Computed values

Q: What does DFT-LDA give for Rh3P3I5F (space group P31m)?
A: The calculated energy gap is 0.0 eV.

Q: What does r²SCAN give for Sn2SiGe3 (space group No. 8)?
A: The wavenumber of the lowest-lying optical phonon at the Brillouin zone centre (negative if imaginary) is 65.66 cm-1.

Q: What does r²SCAN give for Al5N2P2Sb (space group No. 160)?
A: The average volume per atom is 17 Å3/atom.

Task: estimate the GGA-PBEsol result for PbSnSSe (space group No. 10).
Answer: formation enthalpy -0.5 eV atom⁻¹

Task: estimate the GGA-PBEsol result for CaAg2SiSeS3 (space group No. 1).
Answer: transverse wave speed cT in a polycrystalline solid 1.664 km s⁻¹ and Debye temperature derived from elastic moduli 202.1 K

Q: What does HISS give for CaPb2I6 (space group No. 12)?
A: The calculated energy gap is 3.5 eV.

Task: estimate the r²SCAN result for RbK2TlBr4 (space group No. 10) (+2.4% biaxial strain in the (001) plane).
Answer: calculated energy gap 4.2 eV

Task: estimate the r2SCAN+SOC result for Pt3Cd2 (space group P-3m1).
Answer: N(E) within ~0.2 eV of EF 0.550 states/eV per atom